Within HISS, vanadium substituting for Ti in anatase (titania) (net magnetization 1 μB (q = 0), 2 μB (q = -1)) (remark: the carrier changes its orbital on the way; from an extrapolated curve; such barriers missed their lab check, and real ones can be far lower) is found to have a classical barrier to electron trapping by the defect in charge state 0, from configuration-coordinate curves of 0.00 eV.

In on Si's site next to Pt on Si's site in diamond cubic Si in Fd-3m (net spin 0 μB at charge +1 and 1 μB at charge 0) was studied in r2SCAN meta-GGA (remark: from an extrapolated curve; such barriers missed their lab check, and real ones can be far lower), where its classical barrier to electron trapping by the defect in charge state +1, from configuration-coordinate curves equals 1.43 eV.

Within HISS, Se substituting for O in beta-gallia in C2/m, No. 12 (O site surrounded by 3 Ga atoms averaging 1.91 Å away, m_tot(q = +3) = 1 μB, m_tot(q = +2) = 0 μB) (remark: one charge is never the lowest (negative U); the host also self-traps holes; such barriers missed their lab check, and real ones can be far lower) is found to have a classical barrier for hole capture at charge state +2 (configuration-coordinate diagram) of 0.00 eV and an Eb (Marcus), hole capture, q = +2 of 0.00 eV.

Zn substituting for Sn in tetragonal rutile stannic oxide (net magnetization 1 μB (q = -1), 0 μB (q = -2)) was studied in HISS (remark: from an extrapolated curve; such barriers missed their lab check, and real ones can be far lower), where its classical barrier for hole capture at charge state -2 (configuration-coordinate diagram) equals 0.07 eV.